Calculated properties

According to rev-vdW-DF2, Al(N(CH3)2)3 adsorbed on Al-terminated θ-CuAl2(001) precovered with 21.9 Cu per nm² (surface cell area 1.83 nm²) (remark: the surface itself rearranges; the layer has a lower arrangement that the search missed; the layer is metastable) has a closest Al(ads)–Cu(surf) contact of 2.47 Å, a closest N(ads)–Cu(surf) contact of 2.05 Å, a largest Al-N bond length inside the adsorbate of 1.91 Å and a largest C-N bond length inside the adsorbate of 1.48 Å.